First-principles data

the dissociation of adsorbed HF into adsorbed F and H on Al-terminated θ-CuAl2(001) was studied in r²SCAN+rVV10//rev-vdW-DF2 (remark: not checked against measurements), where its reaction energy at infinite separation of the adsorbed species equals -1.60 eV.

Within CCSD(T)//ωB97X-D3(BJ), the gas-phase dissociative ionization e⁻ + AsH(vinyl) → As(vinyl) + H⁺ + 2 e⁻ (remark: not checked against measurements) is found to have a thermochemical threshold at 0 K of 16.49 eV.

Within RPBE//PBE0-D3(BJ), the gas-phase reaction Al(CH2CHCH2)(N(CH3)2)2 → Al(CH2CHCH)(N(CH3)2) + HN(CH3)2 (remark: the same calculation in ωB97M-V missed its lab check on main-group barriers) is found to have a ΔH‡ at 298 K for one step of 144.3 kJ/mol.

tetragonal (P42/nmc) HfO2 with Si on 6.25% of the cation sites (stress-free, one quasi-random Hf30Si2O64 cell) was studied in DFT (LDA) (remark: the same calculation in r2SCAN+rVV10 missed its lab check; the tetragonal cell is distorted, and is tetragonal only on average; the cell is held, and may deform if free; functionals disagree widely), where its average clamped static dielectric constant equals 43.4, its smallest eigenvalue of the static εr tensor at zero strain change equals 19.8, its intermediate principal value of the clamped static dielectric tensor equals 46.4 and its maximum principal static dielectric constant, strain-clamped equals 64.2.